At the DFT-LDA level, orthorhombic VW₃ (Immm, orthorhombic) shows a near-Fermi-level density of states (DOS, window half-width ≈ 0.4 eV) of 0.468 states/eV per atom.
At the hybrid DFT (HSE06) level, tetragonal Zr₄FeCo (I422, tetragonal) shows a near-Fermi-level density of states (DOS, window half-width ≈ 0.4 eV) of 0.638 states/eV per atom.
At the DFT-LDA level, monoclinic Cd₂TeSSe₄ (C2/m, monoclinic) (periodic 2/2 multilayer) (remark: doubtful: the k-mesh, or the interpolation on it, may be too coarse) shows a near-Fermi-level density of states (DOS, window half-width ≈ 0.4 eV) of 0.199 states/eV per atom.
According to PBEsol+SOC, tetragonal Ir₄Rh (I4/m, tetragonal) has a near-Fermi-level density of states (DOS, window half-width ≈ 0.4 eV) of 1.040 states/eV per atom.